revPBE+D3(BJ) predicts that orthorhombic SnSrO3 in Pnma, #62 (uniaxial strain ∥ [010]: -1%) has a hole effective mass (harmonic mean over directions) of 2.150 m_0.
r2SCAN predicts that LuZnKH6 in P3m1, #156 (remark: doubtful: it relaxed to a cell whose proportions differ from the given one's by over 8%) has a hole effective mass (harmonic mean over directions) of 0.757 m_0.
rev-vdW-DF2 gives WMoSSe3 in P3m1, #156 (uniaxial strain ∥ [0001]: +1.5%) a hole effective mass (harmonic mean over directions) of 0.980 m_0, an E(ε) − E(0) of 0.504 meV/atom and a uniaxial stress σ (positive in tension) of 0.663 GPa.
PBEsol predicts that Ga3AlO6 in Cm, #8 (remark: doubtful) has a hole effective mass (harmonic mean over directions) of 3.189 m_0.
rSCAN gives ScSi2TaO8 in I-4m2, #119 (biaxially strained by +0.75% in the (110) plane) a hole effective mass (harmonic mean over directions) of 2.459 m_0.
LDA predicts that Sn3GeO8 in Pmmm (-1.5% biaxial strain in the (001) plane) has a hole effective mass (harmonic mean over directions) of 1.543 m_0.
PBE predicts that HfSiO4 in Pmc2_1, #26 has a hole effective mass (harmonic mean over directions) of 3.259 m_0.
r2SCAN predicts that HfAl2PbO6 in P4/mmm, #123 (remark: doubtful) has a hole effective mass (harmonic mean over directions) of 0.480 m_0.
r2SCAN+D3(BJ) predicts that a sheet of WSeTe has a hole effective mass (harmonic mean over directions) of 0.502 m_0.
PBE gives Pb2ZrTiO6 in I4/m (-1.5% biaxial strain in the (001) plane) a hole effective mass (harmonic mean over directions) of 0.490 m_0, an E(ε) − E(0) of 5.241 meV/atom and an average in-plane stress (tensile positive) of -4.109 GPa.
PBE gives SnSiO4 in P2_1, #4 (remark: doubtful) a hole effective mass (harmonic mean over directions) of 5.320 m_0.
r2SCAN gives AlGaY6N8 in C2/m, #12 a hole effective mass (harmonic mean over directions) of 0.476 m_0.
LAK gives SnHf3O8 in P2/m, #10 (pressurized to 3 GPa) a hole effective mass (harmonic mean over directions) of 1.795 m_0.
PBEsol gives AlGa2Sc3N6 in Cm, #8 (biaxially strained by -0.8% in the (100) plane) a hole effective mass (harmonic mean over directions) of 0.831 m_0.
LDA+U predicts that Ti2SnSr3O9 in Cmmm, #65 has a hole effective mass (harmonic mean over directions) of 1.143 m_0.
PBE predicts that AgF2H in R-3m, #166 (remark: doubtful) has a hole effective mass (harmonic mean over directions) of 5.102 m_0.
vdW-DF-cx predicts that Zn5MgSe3Te3 in P3m1, #156 (+2.25% [11-20]/[0001] shear strain) (remark: doubtful: the differences between the cells may be largely numerical noise or rounding) has a hole effective mass (harmonic mean over directions) of 0.256 m_0.
PBEsol gives Hf2ZnMgO6 in R3, #146 (-2.4% equibiaxial strain in (0001), other strain components zero) (remark: doubtful) a hole effective mass (harmonic mean over directions) of 2.377 m_0.
PW91 gives a sheet of BaBrI (remark: doubtful) a hole effective mass (harmonic mean over directions) of 1.202 m_0.
PBEsol gives Al3GaZnMgO8 in R3m, #160 (biaxially strained by -0.8% in the (0001) plane) (remark: doubtful) a hole effective mass (harmonic mean over directions) of 1.181 m_0.
PBEsol predicts that Ga2PAs in Cmm2, #35 (uniaxial strain ∥ [100]: -3%) has a hole effective mass (harmonic mean over directions) of 0.148 m_0, an E(ε) − E(0) of 8.170 meV/atom and a uniaxial stress σ (positive in tension) of -4.040 GPa.
LDA predicts that GaAl2As3 in I-4m2, #119 (biaxially strained by +3% in the (110) plane) has a hole effective mass (harmonic mean over directions) of 0.149 m_0, an E(ε) − E(0) of 13.37 meV/atom and an average in-plane stress (tensile positive) of 3.104 GPa.
GFN1-xTB (tight binding) predicts that GeSi3 in Cm, #8 (uniaxial strain ∥ [100]: +1.5%) has a hole effective mass (harmonic mean over directions) of 0.257 m_0, an E(ε) − E(0) of 1.792 meV/atom and a uniaxial stress σ (positive in tension) of 1.696 GPa.
PBEsol gives a sheet of CuTeMoO6 (remark: doubtful) a hole effective mass (harmonic mean over directions) of 1.588 m_0.